DFT results

r²SCAN gives InGa2Ge3 [Amm2] a formation energy of 0.06 eV/atom.